| Formula | Symmetry | System | Theory | Remark | Result |
|---|---|---|---|---|---|
| hexagonal Hf₂AsP (11-20) surface | P6₃/mmc | 5.5 Å film | HSE06 | doubtful: it includes the strain energy of another functional's geometry | surface energy 1.8 J/m2 |
| defect chalcopyrite ZnGa2Se4 | I-4 | Bi substituting for Zn, 1 in 5 | PBEsol | - | energy of substitution 2.7 eV |
| In3Ga2P2As3 | Cm | (010) surface, 6.2 Å film | HISS | - | electron affinity χ 4.5 eV |
| PbHfO3 | R-3 | (11-20) surface, 11.3 Å film | vdW-DF2 | - | electron affinity χ 3.1 eV |
| trigonal Nb₂MoSe₂Te₄ | P3m1 | S-for-Se substitution (site 1 of 2), 1 in 8 | rVV10 | doubtful: the cells may differ in a second way, such as a distortion that only some of them made, so their differences needn't come from the stated change | electronic DOS in a window of about ±0.4 eV centered on the Fermi energy 0.678 states/eV per atom |
| orthorhombic Zr₂AgAuZn₄ | Amm2 | - | HSE06 | - | electronic DOS in a window of about ±0.4 eV centered on the Fermi energy 0.394 states/eV per atom; mixing enthalpy with respect to Cmcm ZrAuZn₂ and Cmcm ZrAgZn₂ 2.948 meV atom⁻¹ |
| rhombohedral IrCo₂NiGa₄ (11-20) surface | R-3m | 4.1 Å film | HISS | - | net magnetization 0.5 μB/atom |
| chalcopyrite-type CuPN₂ | - | Hf-for-Cu substitution, 1 in 10 | r²SCAN | - | energy of substitution 3.1 eV |
| orthorhombic Ga₅AlP₅Sb | Pmm2 | - | PBEsol+D3 | - | formation energy per atom -0.3 eV atom⁻¹ |
| rhombohedral InAl₃N₄ (11-20) surface | R3m | 6.4 Å film | PBEsol | - | ionization potential (IP) 5.5 eV |
| W3MoS5Te3 | P1 | Sb substituting for S (site 4 of 5), 1 in 10 | r2SCAN+D3(BJ) | - | cell length a 3.325 Å; b 5.719 Å; cell length c 13.84 Å; average distance from the dopant site to its 3 nearest neighbors 2.767 Å; volume change per atom 1.334 % |
| Sc4Zn | I4/mmm | (101) surface, 9.6 Å film | HSE06 | - | electronic DOS in a window of about ±0.2 eV centered on the Fermi energy 0.851 states/eV per atom |